Calculated properties

compound, space group, case, method, calculated E_gap [eV]
AlCu11, "P-62m, #189", "(10-10) surface plane, 3.8 Å thick film", PBEsol, 0.00